With B3LYP-D4/C-PCM, we obtain for the fourth intermediate in the aqueous oxidation of the Si-Sn bond of SiF3-SnH3 (a cluster model of SiGeSn) by HO2⁻ (3 further explicit waters, etchant at 1 mol/L, multistep oxidation; at this point: with the bond broken and a new group on the center) a Si-Sn distance (bond to the leaving group) of 4.805 Å.
With B3LYP-D4/C-PCM, we obtain for SiH2(OH)–SnH3 in an aqueous environment (initial state, bond at the dash not yet attacked) a Si-Sn distance (bond to the leaving group) of 2.585 Å.
Calculations on the 2nd intermediate in Si-Sn cleavage with HF2⁻(aq) as the etching species and the Si(OH)3-SnH3 cluster standing in for SiGeSn (3 further explicit waters, etchant at 1 mol/L, associative path; at this point: with the bond broken and a new group on the center) with B3LYP-D4/C-PCM yield a Si-Sn distance (bond to the leaving group) of 4.763 Å, a Si-F distance (new bond) of 1.611 Å and an angle between the new bond and the bond to the leaving group of 120 degrees.
With B3LYP-D4/C-PCM, we obtain for the second transition state in the aqueous oxidation of the Si-Sn bond of SiF3-SnH3 (a cluster model of SiGeSn) by HO2⁻ (3 further explicit waters, etchant at 1 mol/L, multistep oxidation; at this point: Si-Sn breaks) a Si-Sn distance (bond to the leaving group) of 3.278 Å and a magnitude of the imaginary frequency of 75 cm-1.
Calculations on the first transition state in the aqueous oxidation of the Si-Sn bond of SiF3-SnH3 (a cluster model of SiGeSn) by H2O2 (3 further explicit waters, etchant at 1 mol/L, multistep oxidation; at this point: Si-O forms and H transfer) with B3LYP-D4/C-PCM yield a Si-Sn distance (bond to the leaving group) of 2.580 Å, a magnitude of the imaginary frequency of 388 cm-1, a Si-O distance (forming bond) of 1.966 Å and an angle between the forming bond and the bond to the leaving group of 92 degrees.
With B3LYP-D4/C-PCM, we obtain for the first TS in the Si-Sn bond-breaking reaction of OH⁻(aq) with the SiGeSn model cluster Si(OH)3-SnH3 (3 further explicit waters, etchant at 1 mol/L, associative path; at this point: Si-O forms and H transfer) a Si-Sn distance (bond to the leaving group) of 2.561 Å, a magnitude of the imaginary frequency of 140 cm-1, a Si-O distance (forming bond) of 2.460 Å and an angle between the forming bond and the bond to the leaving group of 78 degrees.
Calculations on the second intermediate in the aqueous cleavage of the Si-Sn bond of SiF3-SnH3 (a cluster model of SiGeSn) by OH⁻ (3 further explicit waters, etchant at 1 mol/L, associative path; at this point: with the bond broken and a new group on the center) with B3LYP-D4/C-PCM yield a Si-Sn distance (bond to the leaving group) of 4.843 Å, a Si-O distance (new bond) of 1.573 Å and an angle between the new bond and the bond to the leaving group of 76 degrees.
With B3LYP-D4/C-PCM, we obtain for the transition state in the aqueous oxidation of the Si-Sn bond of SiH3-SnH3 (a cluster model of SiGeSn) by peracetic acid (3 further explicit waters, etchant at 1 mol/L, one-step oxidation; at this point: Si-O forms, Sn-O forms, Si-Sn breaks, O-O breaks and 2 H transfers) a Si-Sn distance (bond to the leaving group) of 2.692 Å, a magnitude of the imaginary frequency of 398 cm-1, a Si-O distance (forming bond) of 1.858 Å and an angle between the forming bond and the bond to the leaving group of 72 degrees.
With B3LYP-D4/C-PCM, we obtain for the second saddle point on the path by which F⁻ cleaves the Si–Sn bond of the SiGeSn model compound SiH2(OH)-SnH3 in water (3 further explicit waters, etchant at 1 mol/L, direct path with no adduct; at this point: H transfer) a Si-Sn distance (bond to the leaving group) of 4.307 Å and a magnitude of the imaginary frequency of 1210 cm-1.
Calculations on the second transition state in the aqueous oxidation of the Si-Sn bond of Si(OH)3-SnH3 (a cluster model of SiGeSn) by HO2⁻ (3 further explicit waters, etchant at 1 mol/L, multistep oxidation; at this point: Sn-O forms, Si-Sn breaks, O-O breaks and H transfer) with B3LYP-D4/C-PCM yield a Si-Sn distance (bond to the leaving group) of 2.836 Å and a magnitude of the imaginary frequency of 171 cm-1.
With B3LYP-D4/C-PCM, we obtain for the first transition state in the aqueous oxidation of the Si-Sn bond of Si(OH)3-SnH3 (a cluster model of SiGeSn) by peracetic acid (3 further explicit waters, etchant at 1 mol/L, multistep oxidation; at this point: Si-O forms) a Si-Sn distance (bond to the leaving group) of 2.630 Å, a magnitude of the imaginary frequency of 127 cm-1, a Si-O distance (forming bond) of 2.211 Å and an angle between the forming bond and the bond to the leaving group of 176 degrees.
Calculations on the second intermediate in the aqueous cleavage of the Si-Sn bond of SiF3-SnH3 (a cluster model of SiGeSn) by F⁻ (3 further explicit waters, etchant at 1 mol/L, associative path; at this point: adduct) with B3LYP-D4/C-PCM yield a Si-Sn distance (bond to the leaving group) of 2.663 Å, a Si-O distance (new bond) of 1.960 Å and an angle between the new bond and the bond to the leaving group of 90 degrees.